{"compound": "Al3Pb", "space_group": "Pm-3m", "method": "DFT-PBEsol", "bulk elastic modulus [GPa]": 57}
{"compound": "(11-20)-oriented Nb2CN surface", "space_group": "P3m1", "system": "thickness t = 6.5 Å", "method": "DFT-PBEsol", "workfunction [eV]": 3.83}